[PBEsol + SOC + Landauer transport] [1-100](22-43) symmetric tilt GB (tilt axis, then GB plane) in hcp Hf (remark: the same calculation in r2SCAN missed its lab check): specific resistance = 2.34 fΩ m², mean electron reflection probability = 55.0 %, Landauer conductance per area = 0.2346 ×10¹⁵ S/m²
[PBEsol + Landauer transport] hcp Ru(0001) / L12 Zr3Al(111) junction, layers listed bottom to top, 16:3 commensurate supercell, up to 0.4% strain, close-packed directions misaligned by 30° between successive crystals (remark: the same calculation in r2SCAN missed its lab check on sharp joins of pure metals; an idealized interface): specific resistance = 1.72 fΩ m², mean electron reflection probability (incident from the lower Ru) = 80.4 %, mean electron reflection probability (incident from the upper Zr3Al) = 32.8 %, Landauer conductance per area = 0.3296 ×10¹⁵ S/m²
[r²SCAN + Landauer transport] Σ19 (331) twin boundary in B20 CoSi (remark: this method missed its lab check on pure metals' clean boundaries; sensitive to the cell, as the crystal has few channels; may not be converged): specific resistance = 58.1 fΩ m², mean electron reflection probability = 79.5 %, Landauer conductance per area = 0.01367 ×10¹⁵ S/m²
[LDA + Landauer transport] the L10 TiAl(101) / 7.2 Cl atoms per nm² / L10 TiAl(101) junction, listed from the bottom up, close-packed rows parallel, the two leads aligned (remark: the same calculation in r2SCAN missed its lab check on sharp joins of pure metals; an idealized interface; its magnetic state is unsure; a lower structure may exist): specific resistance = 2.40 fΩ m², mean electron reflection probability = 67.7 %, Landauer conductance per area = 0.2817 ×10¹⁵ S/m²
[r²SCAN + Landauer transport] Σ3 (22-1)/(001)[1-10] asymmetric tilt grain boundary in rock-salt HfN (remark: this method missed its lab check on pure metals' clean boundaries; a lower structure may exist; may not be converged): specific resistance = 2.04 fΩ m², mean electron reflection probability (incident from the (22-1) grain) = 70.9 %, mean electron reflection probability (incident from the (001) grain) = 68.1 %, Landauer conductance per area = 0.3408 ×10¹⁵ S/m²
[LAK + Landauer transport] the Σ89 (994)[1-10] symmetric tilt grain boundary in bcc Ta (remark: the same calculation in r2SCAN missed its lab check; may depend on the cell's size): specific resistance = 1.16 fΩ m², mean electron reflection probability = 65.3 %, Landauer conductance per area = 0.5648 ×10¹⁵ S/m²
[r²SCAN + Landauer transport] bcc-Mo(001)/O/bcc-Mo(001) with an interfacial O areal density of 45.3 nm⁻², bottom-to-top order, close-packed directions parallel (remark: this method missed its lab check on sharp joins of pure metals; an idealized interface; a lower electronic state may exist; a lower structure may exist): specific resistance = 14.2 fΩ m², mean electron reflection probability = 94.6 %, Landauer conductance per area = 0.06680 ×10¹⁵ S/m²
[r²SCAN + Landauer transport] (22-45) twin interface in WC-type TaN (remark: this method missed its lab check on pure metals' clean boundaries; a lower structure may exist; sensitive to the cell, as the crystal has few channels): specific resistance = 71.5 fΩ m², mean electron reflection probability = 67.0 %, Landauer conductance per area = 0.009378 ×10¹⁵ S/m²